DFT results

According to HSE06-D3(BJ)//r²SCAN+rVV10, the etch step (*Si)2(*SiF)GeF + HF(g) → (*Si)2GeF2 + *SiHF (HF breaking the Ge-Si dimer bond; Ge in place of the reacting Si atom) on Si(100)-(2×1) passivated with one F per dimer atom (two per dimer) (1.18 nm² supercell) (remark: r2SCAN+rVV10 missed its lab check on barriers) has an activation barrier (from the adsorbed state) of 1.65 eV, a transition-state energy (relative to the separated reactants) of 1.30 eV and a reverse barrier of 1.84 eV. At the RPBE//r²SCAN+rVV10 level, the etch step (*NH)2(*O)SiF + H2O(g) → (*NH)(*O)SiF(OH) + *NH2 (H2O breaking the Si-N back bond; NH in place of two of the site's O neighbours) on hydroxylated low-cristobalite SiO2(101) with 4.9 non-geminal silanols per nm² (1.63 nm² supercell) (remark: r2SCAN+rVV10 missed its lab check on barriers) shows an activation barrier (from the adsorbed state) of 1.46 eV, a transition-state energy (relative to the separated reactants) of 1.13 eV and a reverse barrier (from an intermediate) of 0.66 eV.